In$_3$GaSe$_3$S [Pm, #6], 2D sheet, 2L | HSE06@PBE | computed smallest direct gap: 1.812 eV
In$_6$P$_3$SbAs$_2$ [P31m, #157], (10-10) surface plane, film 19.2 angstroms in thickness | HSE06+D3(BJ)-ATM | ionization energy: 5.16 eV